First-principles data

Within r²SCAN, tetragonal Be$_{2}$CaN$_{2}$ (space group I4/mcm) is found to have a D$_{calc}$ of 2.73 g/cm^3, an E$_{hull}$ (compound itself excluded from the hull) of -92 meV/atom and a cohesive energy of 5.13 eV atom⁻¹.
Within r²SCAN, monoclinic SnCoLa$_{4}$ (space group C2/m) (remark: the magnetic order is undecided) is found to have a net magnetic moment μ of 0.05 μB per atom.
Within r2SCAN+rVV10, hexagonal Zr$_{2}$GeTe (space group P6$_{3}$/mmc) is found to have a volume per atom of 22.5 Å³/atom.
A (110)-oriented surface of tetragonal ThSe (space group P4/nmm) was studied in r²SCAN, where its workfunction equals 2.34 eV.